amorphous Ga-Zn oxide (Ga:Zn = 1:1), O atom (bonded to 2 Ga and 1 Zn; 2.85 Å from the defect) at interstitial H (charge -1; as H on metal; nearest metals Zn at 1.7 Å, Zn at 1.7 Å, Zn at 3.2 Å, Ga at 3.3 Å and Ga at 3.3 Å) | LAK on r²SCAN geometries (remark: such values missed their lab check; a learned potential made the glass; usually not the lowest form at this charge) | quadrupole coupling C_Q of ¹⁷O 5.45 MHz
gas-phase dissociative electron attachment e⁻ + GaCl2(hmds) → GaCl(hmds) + Cl⁻, hmds: bis(trimethylsilyl)amido | PBE0-D3(BJ)//ωB97X-D3(BJ) (remark: not checked against measurements) | thermochemical threshold energy at 0 K 0.75 eV
monoclinic HfO2 (P21/c), Ti on Hf's site next to interstitial H, net spin 0 μB at charge -1 and 1 μB at charge -2, in a metastable form at charge -2 | r2SCAN meta-GGA (remark: one charge is never the lowest (negative U); the pair isn't bound at some charges; from an extrapolated curve; such barriers missed their lab check, and real ones can be far lower) | classical capture barrier from the configuration-coordinate curves (electron capture at charge -1) 0.02 eV | Marcus capture barrier (electron capture at charge -1) 0.02 eV
α-cristobalite SiO2(101) with 4.9 single silanols per nm², band of the antisymmetric Mo-Cl stretch of Cl bonded to Mo (one mode per cell) at the reacting site after the step O-MoCl4* + AlMe3 → O-MoMeCl3* + AlMe2Cl (earlier: MoCl5 binds at O-H and loses Cl as HCl), 1.6 nm² cell | rev-vdW-DF2 (remark: the product may have lower forms) | mean length of the stretching bonds 2.296 Å
Pt diffusion in bulk hcp Ru | GGA-PBEsol (remark: the same calculation in r2SCAN missed its lab check) | energy of the substitutional Pt above the most stable state of Pt there 0.00 eV | energy of the pair of substitutional Pt and a vacancy on Ru sites above the most stable state of Pt there 2.83 eV
inverse spinel zinc orthostannate (P4_122), W incorporated on the Sn sublattice, under the most favourable growth conditions for the dopant, Δμ_W = -1.16 eV and Δμ_Sn = 0 eV relative to the elemental phases | r²SCAN with HSE06 band edges + a polaron self-interaction correction (remark: not checked against measurements) | formation energy with Fermi level at valence band top (charge +1) -2.37 eV
C on O's site with added H near the interface of amorphous Al2O3 on amorphous InGaZn4O7, 6.6 Å into the amorphous InGaZn4O7 from interface 1 | TASK (remark: one site in one model; a metastable level in HSE06; the glass itself may hold the carrier; the passivant doesn't stay bonded at the defect; includes a wider rearrangement of the stack; the same calculation in HSE06 missed its lab check) | transition level above valence band of amorphous InGaZn4O7 (+3/+2) 1.85 eV | transition level above valence band of amorphous InGaZn4O7 (+2/+1) 1.54 eV | transition level above valence band of amorphous InGaZn4O7 (0/-1) 0.87 eV
HZO (Cmmm), W incorporated on the Zr sublattice | r2SCAN meta-GGA | Bader charge of the W atom (defect charge -3) 1.69 e
gas-phase reaction Cu(iPr-amd) → Cu + iPr-amd, iPr-amd: N,N'-diisopropylacetamidinato | CCSD(T)//PBE0-D3(BJ) (remark: not checked against measurements; the program warned about an electronic state) | bond dissociation enthalpy at 298 K 293.4 kJ/mol
niobium trialuminide (I4/mmm), vacancy-mediated Cd diffusion, Al-site substitutional–vacancy pair, vacancy also on the Al site | optB86b-vdW on r²SCAN geometries (remark: the same calculation in r2SCAN missed its lab check) | activation energy of diffusion at a fixed vacancy concentration 0.96 eV
a single Nb adatom at a close-packed step of Rh(100) | transition-state theory on RPBE with PBEsol's prefactor (remark: the same calculation in r2SCAN+rVV10 missed its lab check on barriers) | rate per path of hopping along the step's foot (25 °C) 0.27 s⁻¹ | rate per path of hopping along the step's foot (100 °C) 130 s⁻¹ | rate per path of hopping along the step's foot (250 °C) 140000 s⁻¹ | rate per path of hopping along the step's foot (400 °C) 6.7e+06 s⁻¹
IGZO (P2/m), Mg-N pair (Mg_Zn–N_O), ordered-cation cell, O site, neighbours 2 Ga + 2 Zn, d_avg = 1.99 Å, M = 1 μB (q = +2), M = 0 μB (q = +1), metastable at q = +1 | DD-r²SCAN (remark: one charge is never the lowest (negative U); the pair isn't bound at some charges; such values missed their lab check) | emission width at 0 K (hole capture at charge +1) 0.54 eV
bare TiN(100) surface, surface Ti atom (bonded to 5 N, and to C of the adsorbate; 0.2 Å above the adsorbate-free surface's top heavy atom) beside the adsorbed product of the step InMe3 → InMe2* + Me*, 0.86 nm⁻² coverage | r²SCAN on r²SCAN+rVV10 geometries (remark: the product may have lower forms) | Bader charge of Ti (ground state) 1.94 e | Bader charge of Ti (with the core hole, counting its charge) 1.56 e
YAG (Y3Al5O12) (Ia-3d), Br on O's site | DD-RSH-CAM | distance from the Br atom to its nearest neighbour, Al (charge 0) 2.29 Å | displacement of the Br atom from the lattice site (charge 0) 0.27 Å | distance from the Br atom to its nearest neighbour, Al (charge -1) 2.41 Å | displacement of the Br atom from the lattice site (charge -1) 0.37 Å
gallium phosphide, O-Si pair (O_P–Si_Ga), spin-1/2 center with charge +1, near-Cs symmetry | DD-PBE0 on HSE06 geometries (remark: this charge is never the stable one) | net spin on all the Ga atoms 0.61 electrons | net spin on all the O atoms 0.09 electrons | net spin on all the P atoms 0.28 electrons | net spin on all the Si atoms 0.02 electrons
ZrC (Fm-3m), Fe migration by the interstitial mechanism | optB86b-vdW on r²SCAN geometries (remark: not checked against measurements) | migration barrier (in all three dimensions) 0.78 eV | solution energy at the highest saddle (against bulk Fe) 6.20 eV
the first transition state in the aqueous cleavage of the Si-O bond of Si(OH)2F-OSiH3 (a cluster model of SiO2) by water, 2 further explicit waters, in pure water, associative path; at this point: Si-O forms | ωB97M-V/SMD//B3LYP-D4 | Si-O Wiberg bond order (bond to the leaving group) 0.72 | intrinsic atomic orbital charge on the central Si 1.96 e | intrinsic atomic orbital charge on the leaving O -1.02 e | Si-O Wiberg bond order (forming bond) 0.21
hydrolysis of the Si–F bond in Si(SiH3)3–F (a cluster model of halogen-etched silicon) in aqueous solution, no added explicit water, 1 mol L⁻¹ etchant, direct reaction path bypassing any adduct | LC-ωPBE-D3(BJ)/SMD//B3LYP-D4 (remark: this method missed its lab check; the change with temperature is unreliable) | log10 of the Eyring rate per bond in s⁻¹ (80 °C, in pure water) -7.1 | log10 of the Eyring rate per bond in s⁻¹ (160 °C, in pure water) -4.2
[Ce(C6H5O3)(H2O)6]2+ cation in aqueous media, dodecahedral, doublet, ligand bound by 1 carbonyl O and 1 phenolic O; ligand, in any protonation state: maltolate | ωB97M-V/SMD//B3LYP-D4 with no outer waters | intrinsic atomic orbital charge on Ce 1.47 e | intrinsic atomic orbital charge on the maltolate ligand -0.41 e | mean intrinsic atomic orbital charge per water ligand 0.16 e | intrinsic atomic orbital charge on the most positive H 0.429 e | spin population on Ce 1.01
bilayer of ZrSSe (S-Zr-Se from the bottom) sliding from AbC AcB to AbC BaC stacking, atomic planes listed from the bottom, A/B/C for anions and a/b/c for cations | rev-vdW-DF2 (remark: not checked against measurements; sensitive to the choice of valence shells) | interlayer binding energy (in AbC BaC stacking) 18.40 meV/Å² | sliding barrier (out of AbC BaC stacking) 14.28 meV per unit cell | sliding barrier per area (out of AbC BaC stacking) 1.196 meV/Å² | sliding barrier (out of AbC AcB stacking) 10.55 meV per unit cell | peak interlayer shear stress (out of AbC BaC stacking) 264 MPa
N-on-O substitutional defect near the amorphous HfO2/amorphous SiO2 heterointerface, 1.3 Å deep in the a-HfO2 layer measured from interface 1, bonded to 3 Hf | HSE06 hybrid DFT (remark: one site in one model; a metastable level; includes a wider rearrangement of the stack; not converged with the cell's size; this method missed its lab check) | transition level above valence band of amorphous HfO2 (+2/+1) 2.51 eV | transition level below conduction band of amorphous HfO2 (+2/+1) 3.05 eV | transition level above valence band of amorphous SiO2 (+2/+1) 3.32 eV | transition level below conduction band of amorphous SiO2 (+2/+1) 4.15 eV | transition level above valence band of amorphous HfO2 (+1/0) 2.07 eV | transition level below conduction band of amorphous HfO2 (+1/0) 3.49 eV
bare Co(0001), surface Co atom (bonded to 9 Co, and to O of the adsorbate; 0.1 Å above the adsorbate-free surface's top heavy atom; one of 3 alike) beside intact adsorbed OH, coverage 1.19 per nm² | r²SCAN ΔSCF on r²SCAN+rVV10 geometries (remark: its calibration, in a metal, may not carry over; about the mean of a spin-split line) | core-level Co 2p3/2 binding energy (from the Fermi level, calibrated to one measured line) 778.32 eV
unmodified silver (111), ordered monolayer of the alcohol C12H26O (R-OH → RO* + ½ H2, R = dodecyl) | optB88-vdW on rev-vdW-DF2 geometries (remark: not checked against measurements; a small difference, which magnifies errors) | reaction energy per added molecule (on going from 3.97 to 4.63 per nm², negative if favourable) -1.3 eV | reaction energy per added molecule (on going from 4.63 to 5.56 per nm², negative if favourable) -1.0 eV
diamond-cubic Ge (Fd-3m), Si on Ge's site next to a vacancy of Ge, net spin 2 μB at charge -2 and 1 μB at charge -3 | HSE06 hybrid DFT (remark: the spin is unsure; the pair isn't bound at some charges; depends on the cell's size; such values missed their lab check) | emission width at 0 K (electron capture at charge -2) 0.06 eV | emission width at 0 K (hole capture at charge -3) 0.04 eV
Mo(C6H6)2 adsorbed on the I-precovered (4.8 nm⁻²), Si-terminated (112) surface of tetragonal MoSi2, slab area 1.65 × 10⁻¹⁴ cm² per cell | rev-vdW-DF2 (remark: includes a transfer of charge that depends on the cell, and is probably overstated) | net Bader charge on the adsorbate 0.53 e | work function change on adsorption -1.66 eV | highest harmonic wavenumber of the adsorbate 3103 cm-1
a shorted capacitor of polar (Pca21) Hf0.5Zr0.5O2 (001) between W(110) electrodes, 8 cation planes thick, ordered alloy, bcc W strained to fit the film, abrupt single-domain model, polarization counted from cubic fluorite, with Nb in place of the metal of the electrode's first plane at its top interface, polarized away from the top interface, at the interface that the polarization points away from | r²SCAN+rVV10 (remark: not checked against measurements) | areal density of contacts from the film's Hf to the electrode's Nb 12.6 per nm² | shortest length of contacts from the film's Hf to the electrode's Nb 3.12 Å | mean length of contacts from the film's Hf to the electrode's Nb 3.44 Å
V_N–2H complex near the Al2O3/Al0.25Ga0.75N(0001) interface, depth 1.5 Å in the Al0.25Ga0.75N, Ga-polar (0001) face against Al2O3, interface 1 | HSE06 hybrid DFT (remark: one site in one model; this method missed its lab check) | isotropic Ga-69 hyperfine coupling of the atom with the most spin (charge state -2) 1492.9 MHz
clean W(110) dosed with 14.2 F atoms per nm², one impact of a neutral 25 eV Ar atom, normal incidence, aimed 0.1 Å from the highest atom (F), path passing 0.08 Å from F 1.6 Å above the top and 1.37 Å from W at the top, slab at 0 K, depth below the host's highest atom (negative above) | r²SCAN molecular dynamics (remark: one trajectory, not a mean) | kinetic energy of the projectile (at 79.3 fs) 1.13 eV | kinetic energy of the projectile (at 106.2 fs) 1.34 eV | kinetic energy of the projectile (at 132.3 fs) 1.37 eV | kinetic energy of the projectile (at 158.2 fs) 1.40 eV
polar orthorhombic (Pca21) Hf0.5Zr0.5O2 with Sr on 6.25% of the cation sites and Nb on 12.5% of the cation sites, stress-free, one quasi-random Hf13Zr13Nb4Sr2O64 cell, single domain, axis 1 the long one and 3 along the polarization as counted from fluorite | r2SCAN meta-GGA (remark: not checked against measurements) | elastic constant C11 284 GPa | elastic constant C22 358 GPa | elastic constant C33 375 GPa | elastic constant C23 125 GPa | elastic constant C13 89 GPa | elastic constant C12 108 GPa
bare Cu(110), ordered monolayer of the phosphonic acid C8H19O3P (R-PO(OH)2 → RPO3H* + ½ H2, R = octyl), 4.46 molecules per nm², 2 per cell | optB88-vdW on rev-vdW-DF2 geometries (remark: this kind of calculation missed its lab check; such changes were mostly too negative; noisy by about 0.05 eV; a thicker slab binds a little more weakly) | change in work function on coating -0.41 eV
amorphous In-Ga-Zn oxide (In:Ga:Zn = 1:2:1), O atom (neighbours Ga at 1.84 Å (which has 4 O), Ga at 1.90 Å (5 O), In at 2.39 Å (5 O)), defect-free, quenched sample 6, 1 eV broadening, energy scale calibrated to ZnO's measured peak | LAK with a full core hole on r²SCAN geometries (remark: such values missed their lab check; a learned potential made the glass) | onset of the O K-edge absorption (where the cross-section reaches 0.25 Mb) 531.75 eV | centroid of the O K-edge absorption (over 528 to 548 eV) 538.33 eV | peak energy of the O K-edge absorption (1st of 2 peaks) 535.0 eV | peak energy of the O K-edge absorption (2nd of 2 peaks) 543.7 eV
HfO2:(Ca,Ta) in the polar Pca2₁ phase, on 3.12% and 6.25% of cation sites respectively, no applied stress, one SQS realization with cell contents Hf29Ta2CaO64 | r²SCAN+rVV10 | effective coordination number of Ta 6.7 | mean bond length of Ta 2.048 Å | effective coordination number of Hf 6.7 | mean bond length of Hf 2.130 Å | effective coordination number of Ca 6.8 | mean bond length of Ca 2.292 Å